harmonic transition-state theory on RPBE//rev-vdW-DF2 predicts that the reaction HfCpNCl2* → HfNCl2* + (Cp)* on Hf/N-terminated HfN(100) (remark: the saddle is mainly another motion than the bond's breaking) has a log₁₀ of the forward rate constant k_f (s⁻¹) at 200 °C of -2.1, a log₁₀ of the forward rate constant k_f (s⁻¹) at 300 °C of 0.8, a log₁₀ of the forward rate constant k_f (s⁻¹) at 400 °C of 2.8 and a log10 of the reverse rate constant in s⁻¹ at 300 °C, per site at unit coverages of -0.9.
optB88-vdW//rev-vdW-DF2 gives SiH3CH3* → CH3* + SiH3* on C54-TiSi2(111) (Si-terminated) with 17.6 Ti/nm² preadsorbed (1.36 nm² surface supercell) (remark: the same calculation in rev-vdW-DF2 missed its lab check on clean surfaces' barriers; the barrier may be far too high, as the path may not begin at the reactant's lowest pose; the program warned about an electronic state; the path may rise further; only an estimate, as no saddle converged; further bonds break past the saddle) an apparent activation barrier, referenced to the gas-phase reactant of -0.53 eV.
PBE0-D3(BJ)//ωB97X-D3(BJ) predicts that the protolytic elimination of HCl from WCl5F + HF to form WCl4F2 in the gas phase (remark: the same calculation in ωB97M-V missed its lab check on activation energies) has a 298 K activation enthalpy for the singlet channel measured from the separated-reactant asymptote of 74.6 kJ/mol.
PBE0-D3(BJ)//ωB97X-D3(BJ) gives the gas-phase dissociative ionization e⁻ + BMe2(OPh) → BMe(OPh) + CH3⁺ + 2 e⁻ (remark: not checked against measurements) an E_th (thermochemical, 0 K) of 14.30 eV.
PBEsol gives polar orthorhombic (Pca21) ZrO2 with Ca on 3.12% of the cation sites and W on 3.12% of the cation sites (stress-free, one quasi-random Zr30CaWO64 cell, uniform polarization reversal with oxygen crossing the cation planes, through Pbcm) (remark: the same calculation in r2SCAN+rVV10 missed its lab check; real films switch at far lower fields) an E_c (intrinsic, max. path slope, forward) of 15.1 MV/cm and an intrinsic coercive field for backward switching, from the steepest slope of the energy path of 15.8 MV/cm.
harmonic transition-state theory on optB88-vdW//rev-vdW-DF2 predicts that the surface reaction Co(CH2CHCH2)(CO)3* → Co(CH2CHCH)(CO)3* + H* on silicon-terminated CoSi2(111) precovered with 2.7 N(CH3)2/nm² (1.49 nm² surface supercell) (remark: the same calculation in rev-vdW-DF2 missed its lab check on clean surfaces' barriers; any barrier to entering the layer is left out; may be too fast, as any rise to the separated fragments isn't counted) has a log10 of the reactive uptake coefficient at 300 °C, excluding site blocking by the layer of -0.6.
HSE06 gives an As vacancy near the interface of Al2O3 on In0.5Ga0.5As(110) (0.6 Å into the In0.5Ga0.5As from interface 1, the upper (110) face of In0.5Ga0.5As against Al2O3, at a site bonded to 1 Al + 2 Ga + 1 In) (remark: one site in one model; one charge is only metastable; this method missed its lab check; includes rebonding) a mass-weighted distortion ΔQ (+3/+1) of 16.2 amu^½ Å.
rev-vdW-DF2 gives the band of the rock of NH2 bonded to Hf and Si (mixed with the twist of NH2 bonded to Hf and Si; one mode per cell) at the reacting site after the step N-H* + Hf(NEtMe)4 → N-Hf(NEtMe)3* + HNEtMe on fully passivated Si(100)-2×1 with one NH2 on each dimer atom along one side of the row and one H on each along the other (1.2 nm² supercell) (remark: not checked against measurements; the product may have lower forms) an IR band intensity per simulation cell (electric field along the surface normal) of 1.3 km/mol.
r2SCAN+rVV10 predicts that the etch step CCl4(g) → CCl3 (on 2 Al) + Cl (on 1 Al), where the CCl3 is held only through its Cl, with no bond from its C to the surface (CCl4 breaking its C-Cl bond) on adsorbate-free AlN(10-10) (0.93 nm² supercell) (remark: a far lower form of the product probably exists) has a ΔZPE of reaction, from isolated reactants to product of -0.01 eV.
r2SCAN+rVV10 gives CO on clean IrO2(110) (undissociated, 0.83 molecules/nm²) (remark: this method missed its lab check; the thin slab distorts) a binding energy to the surface (negative if bound) of -2.64 eV.
rev-vdW-DF2 predicts that SiH2CH3* on CsCl-structured RuSi(110), Ru/Si-terminated, precovered with 12.3 F nm⁻² (0.97 nm² surface supercell) (remark: the surface itself rearranges; the layer rearranges into a lower form than its reference; an adsorbed state may be short-lived; the layer has a lower arrangement that the search missed; may include a further rebuilding of the surface) has a smallest bond length between Si of the adsorbate and Ru of the surface of 2.45 Å, a shortest Si(adsorbate)–Si(surface) bond length of 2.93 Å, a smallest bond length between H of the adsorbate and Ru of the surface of 1.71 Å, a longest C-H bond length in the adsorbate of 1.10 Å, a d_C–Si of the adsorbed species of 1.88 Å and a longest Si-H bond length in the adsorbate of 1.74 Å.
HSE06+D3(BJ) gives a vacant O site near the amorphous HfO2/monolayer MoS2 interface (4-coordinated site (all Hf) in amorphous HfO2, 3.0 Å away from interface 2) (remark: one site in one model; this method missed its lab check) a Fermi-contact term A_iso for Hf-177, atom of highest spin density, q = +1 of 109.9 MHz.
ωB97M-V/SMD//B3LYP-D4 predicts that TS3 of OH⁻ attack on the Si-Si bond of the silicon cluster model Si(SiH3)3-SiH3 in aqueous solution (3 further explicit waters, etchant at 1 mol/L, associative path; at this point: H transfer) has a Wiberg bond order (WBO) of the silicon–silicon bond to the leaving group of 0.03, a central Si atomic charge (IAO) of 0.49 e and an IAO atomic charge on the departing Si atom of -0.08 e.
HSE06 gives the (V_O + V_O) complex in InGaZnO4 (P2/m, No. 10) (Ga and Zn ordered in rows, charge +1, spin 1/2, on the O site with 3 In and 1 Zn at a mean 2.12 Å and the O site with 3 In and 1 Zn at a mean 2.12 Å, about C2h symmetry, nucleus: Zn with 4 O at 1.93 to 2.17 Å, 3.75 Å from the atom with the most spin, mean of 2 alike) (remark: this charge is never the stable one; the isotropic part lacks core polarization) a ⁶⁷Zn principal hyperfine coupling constant (smallest in magnitude) of 14.9 MHz, a principal component of A(⁶⁷Zn) with the second-largest absolute value of 15.1 MHz and a ⁶⁷Zn A-tensor principal value (largest by magnitude) of 21.3 MHz.
r2SCAN+rVV10 predicts that antipolar orthorhombic Pbca Hf0.5Zr0.5O2 with 1.56% uncompensated O vacancies on the O sites (+2% biaxial strain relative to the polar phase's (001) plane, lowest-energy orientation for this phase, one Hf16Zr16O63 SQS cell) (remark: not checked against measurements) has a shortest cell edge in the pseudocubic setting of 4.930 Å, a middle pseudocubic lattice parameter of 5.140 Å and a max(a_pc, b_pc, c_pc) of 5.354 Å.
G0W0@ωB97X-D3(BJ)//ωB97X-D3(BJ) predicts that gaseous Ir(EtCp)2 (name: bis(ethylcyclopentadienyl)iridium) (remark: not checked against measurements) has an IE of occupied level 19, numbered from the top with degenerate levels merged of 14.0 eV, an IE of occupied level 20, numbered from the top with degenerate levels merged of 14.5 eV, an IE of occupied level 21, numbered from the top with degenerate levels merged of 15.2 eV, an IE of occupied level 22, numbered from the top with degenerate levels merged of 16.6 eV, an IE of occupied level 23, numbered from the top with degenerate levels merged of 17.5 eV and an IE of occupied level 24, numbered from the top with degenerate levels merged of 17.8 eV.
HISS predicts that the (Ca_Ga + V_Ga) complex in monoclinic Ga2O3 (first Ga site 4-coordinate by O, mean 1.84 Å, second Ga site 6-coordinate by O, mean 2.00 Å, spin-only moments 2 μB (charge 0) and 1 μB (charge -1)) (remark: the same atoms are lower as another defect; the host also self-traps holes; such values missed their lab check) has an E_em^vert (h⁺ capture, initial q = -1) of 0.99 eV and an E_opt (vertical), hole photoionization to the valence band from charge 0 of 3.81 eV.
HSE06 predicts that an Al vacancy near the pseudomorphic Al0.25Ga0.75N/GaN(0001) interface (in Al0.25Ga0.75N, 1.6 Å from interface 1 (GaN (0001), Ga face, against Al0.25Ga0.75N), 4 N first neighbours) (remark: one site in one model; this method missed its lab check; includes rebonding) has a vertical charge transition level above the GaN VBM (charge -2 → -3) of 2.90 eV, an E(q = -3, geometry of q = -2) − E(q = -3, relaxed geometry) of 0.78 eV, a vertical charge transition level above the GaN VBM (charge -3 → -2) of 1.53 eV, an E(q = -2, geometry of q = -3) − E(q = -2, relaxed geometry) of 0.59 eV and a mass-weighted distortion ΔQ (-2/-3) of 2.8 amu^½ Å.
DD-RSH-CAM predicts that Cr_Al in ordered Ga0.5Al0.5Sb (P-4m2, No. 115) (alloy with an ordered atomic arrangement) (remark: this method missed its lab check) has a max. stable charge state q of 0.00 e and a minimum stable charge state of -1 e.
ωB97M-V/SMD//B3LYP-D4 predicts that Si-Si bond oxidation by H2O2 in water (silicon cluster model SiF3-SiH2SiH3) (3 more waters included explicitly, 1 mol dm⁻³ etchant, oxidation proceeds stepwise) (remark: this method missed its lab check) has a Gibbs free energy of the reactant complex relative to the separated reactants at 25 °C of 25.9 kJ/mol, a ΔG_TS1 relative to the sum of the isolated reactants (Si–O bond making, T = 25 °C) of 30.4 kJ/mol, a ΔG for forming the first intermediate, an adduct, from the separate reactants at 25 °C of 26.0 kJ/mol, a ΔG(IM2) relative to isolated reactants (adduct, T = 25 °C) of 29.4 kJ/mol, a Gibbs energy of the third transition state relative to the separated reactants (Si-O forming, Si-Si breaking, O-O breaking and H transfer, 25 °C) of 58.5 kJ/mol and a ΔG_PC relative to isolated reactants (T = 25 °C) of -511.5 kJ/mol.
r²SCAN gives a Zn atom (bonded to 3 O; to 4 O without the defect; 2.42 Å from the defect) at an O vacancy (charge 0; the missing O was bonded to 3 In and 1 Zn; nearest metals In at 1.8 Å, In at 2.1 Å, Zn at 2.4 Å, In at 2.4 Å and Ga at 2.9 Å) in amorphous In-Ga-Zn-O (In:Ga:Zn = 3:1:1) (remark: not checked against measurements; a learned potential made the glass; with the core hole its sign may differ) an initial-state ΔBE(Zn 1s) vs. the Zn mean in the defect-free film of 0.79 eV and an initial-state Zn 1s core-level binding energy shift relative to the same atom in the defect-free structure of 0.97 eV.
r²SCAN predicts that Ti_C in C (Fd-3m, No. 227) (total spin moment of 0 μB in the 0 charge state and 1 μB in the -1 charge state) (remark: the carrier changes its orbital on the way; from an extrapolated curve; such barriers missed their lab check, and real ones can be far lower) has a ΔE_b for electron capture, q = 0 (classical, from potential energy curves along the configuration coordinate) of 0.00 eV.
rev-vdW-DF2 gives solid Pt(C9H5F5NO)2 (C9H5F5NO has SMILES [O-]C(=Cc1ccccn1)C(F)(F)C(F)(F)F) (P21/c molecular solid, 2 f.u. in each primitive cell, hypothetical packing borrowed from the analogous palladium compound) a lowest optical phonon frequency ω_opt(Γ) of 23 cm^-1.
r2SCAN+rVV10 gives layered hexagonal (held flat) Al0.75Sc0.25N with Zr on 6.25% of the cation sites and compensating vacancies on 2.08% of the cation sites (clamped to the wurtzite phase's (0001) plane at 0% biaxial strain, one quasi-random Al32Sc12Zr3N48 cell) (remark: the same calculation in HSE06 missed its lab check) a calculated VBM–CBM gap (counting any defect levels) of 1.9 eV.
HSE06 ΔSCF on r2SCAN+rVV10 geometries gives a surface Hf atom (bonded to 4 O and 2 F, and to S of the adsorbate; 1.0 Å below the adsorbate-free surface's top heavy atom) beside intact adsorbed EtSH on fluorinated (001) surface of monoclinic HfO2 with a bridging F coverage of 7.6 nm⁻² (adsorbate coverage of 0.95 per nm²) (remark: its lab check passed, but had no case like this; one of several forms of this termination; the surface is metastable, as it has a lower form; less sure for a transition metal in a compound) a XPS chemical shift of Hf 4f7/2 from the substrate component of -0.02 eV.
r2SCAN with HSE06 band edges gives Bi_Sc in ordered Sc0.125Al0.875N (Cm, No. 8) (alloy with ordered site occupancies, growth conditions best suited to forming the defect, μ_Bi − μ_Bi(elemental) = 0 eV, μ_Sc − μ_Sc(elemental) = -3.33 eV) (remark: the host itself is unstable; the chemical potentials are unsure; an unsure finite-size correction; not checked against measurements) a formation energy E_f of the defect with charge -4 for a Fermi level at the top of the valence band of 26.23 eV.
transition-state theory on PBEsol with r2SCAN+rVV10's prefactor predicts that an isolated Co adatom on Al(110) (remark: the same calculation in r2SCAN+rVV10 missed its lab check on barriers; the adatom is metastable, as it's lower once it enters or rearranges the surface; the prefactor is assumed, and may be tenfold off) has a hop frequency per pathway in the second easiest direction at 25 °C of 2.7e-17 s⁻¹, a hop frequency per pathway in the second easiest direction at 100 °C of 2.1e-11 s⁻¹, a hop frequency per pathway in the second easiest direction at 250 °C of 0.00011 s⁻¹ and a hop frequency per pathway in the second easiest direction at 400 °C of 0.61 s⁻¹.
rev-vdW-DF2 predicts that the reaction Ni(Me-amd)2* + H* → Ni(Me-amd)* + HMe-amd* on Ni(111) (HMe-amd: N,N'-dimethylacetamidine, Me-amd: N,N'-dimethylacetamidinate) (remark: this method missed its lab check; the saddle is only one stage's, and another may be higher; DFT didn't follow the whole path) has an activation energy relative to the separately adsorbed reactants of 1.54 eV.
rev-vdW-DF2 gives the reaction Mo(PhEt)2* → Mo(cyclo[C(CHCH3)CHCHCHCHCH])(PhEt)* + H* on Mo(321) precovered with 7.8 H per nm² (1.67 nm² cell, PhEt: ethylbenzene) a C–H distance in the transition state, breaking bond of 1.68 Å, a magnitude of the TS imaginary frequency with the slab atoms held fixed of 736 cm^-1, a transition-state net Bader charge of the adsorbate of -1.64 e and a change in forward activation energy on including zero-point energy of -0.16 eV.
TASK on r2SCAN geometries gives Sn-substituted α-Ga2O3 (R-3c, 1.56% Sn on the Ga site, 6.5×10²⁰ cm⁻³) (periodic charge-neutral doping, pristine r2SCAN lattice constants, SOC not included) (remark: not checked against measurements) a folding-corrected band slope dE/dk at the Fermi surface relative to the undoped band's of 0.98, an unfolded-band spectral weight at k_F of 93 %, a proportion of the band's wavefunction weight on Sn sites at E = E_F of 4.7 % and a wavefunction weight of the undoped band on the replaced atom at k_F of 0.9 %.
rev-vdW-DF2 gives a 5-atom Nb cluster on monolayer WS2 (lowest form found, unreacted with the surface) (remark: the same calculation in r2SCAN+rVV10 missed its lab check; the intact adatom is only metastable) an E_b/n relative to isolated adatoms (positive = attractive) of 2.51 eV and an E_(N−1) + E_1 − E_N (adsorbed clusters and isolated adatom) of 3.48 eV.
rev-vdW-DF2 gives the band of the bend of OH bonded to Hf and Si (one mode per cell) at the reacting site after the step O-HfCl3* + H2 → O-HfHCl2* + HCl (earlier: HfCl4 binds at O-H and loses Cl as HCl) on α-cristobalite SiO2(101) with 4.9 single silanols per nm² (1.6 nm² cell) (remark: such values missed their lab check in r2SCAN+rVV10; the product may have lower forms) a wave number (harmonic) of 1086 cm^-1.